Formula & Symmetry & Method & Magnetic moment [Bohr magnetons per atom] \\
\hline
aluminum monoselenide (AlSe) & R3m, rhombohedral & DFT (r2SCAN) & 0.00 \\
HgRb2SnTe4 & I-42m, no. 121 & HSE06+D3 & 0.00 \\
Sr3(BO3)As & P63/mmc & DFT (r2SCAN) & 0.00 \\
Hf$_{7}$TiO$_{16}$ & P1, triclinic & hybrid DFT (HSE06) & 0.00 \\